With r²SCAN+U, scaled to measurement, we obtain for BaZnBr4 (Pnna) a Mn²⁺ emission energy (r2SCAN+U) of 2.32 eV.